r²SCAN run on dolomite-type SrSn(BO3)2 (R-3) finished: mass per unit volume = 4.51 g/cm³, decomposition energy (negative if stable) = -17 meV per atom, energy of cohesion = 6.07 eV atom⁻¹
derived from G₀W₀@r²SCAN run on WMoS4 (#187) finished: calculated absolute difference between the G0W0 band gap and 1.7 eV = 0.34 eV